DFT results

According to r2SCAN meta-GGA, cubic Ga₄PN₃ in P4̄3m, No. 215 has a volume of 13.4 Å³ per atom.